Simulation summary

Al₂Ga₂B₂AsP₅ (No. 5) by vdW-DF2 (remark: doubtful: it includes the strain energy of another functional's geometry) → formation energy referenced to the Imm2 phases of GaAlBP₃ and GaAlBAs₃ 16.99 meV per atom
Al₂Ga₂B₂As₅P (No. 5) by HSE → formation energy referenced to the Imm2 phases of GaAlBP₃ and GaAlBAs₃ 8.445 meV per atom